crystal, system, method, aluminum-27 nuclear quadrupole coupling eQV_zz/h [MHz], η_EFG, Voronoi spin population of the atom [electrons], local s-channel spin population (PAW-sphere projection) [electrons], atomic p spin population ρp (PAW sphere) [electrons], Nd↑ − Nd↓ in the atom's PAW sphere [electrons]
θ-alumina, "N_O, charge 0, spin 1/2, on the O site with 3 Al at a mean 1.79 Å, about Cs symmetry, nucleus: Al with 5 O at 1.88 to 2.02 Å and 1 N at 1.91 Å, 1.91 Å from the atom with the most spin", hybrid DFT (HSE06), -7.25, 0.62, -0.001, -0.003, -0.004, 0.001